DFT results

Task: estimate the r²SCAN result for NbNi2 (space group Immm).
Answer: mean E_vac for a set of vacancies 1.87 eV

Task: estimate the r²SCAN result for Al2 Co1 Ru2 Ti1 (space group No. 156).
Answer: mean E_vac for a set of vacancies 2.37 eV

Q: What does r²SCAN give for Nb2CuZn2Al (space group C2/m)?
A: The mean E_vac for a set of vacancies is 2.35 eV.